First-principles data

At the DFT-LDA level, an NbOI2-type monolayer of NbOI2 (at +4% strain along the metal-oxygen chain axis with the other axis held, relaxed from a polar start) (remark: not checked against measurements) shows a 2D stress σ along the M–O–M chain axis, positive for tension of 3.72 N/m and a 2D stress component along the axis of the halogen bridges, tensile positive of 0.24 N/m.